Computed values

At the r²SCAN level, the (331) surface of ScCuSb (F-43m) shows a surface energy of 0.82 J/m².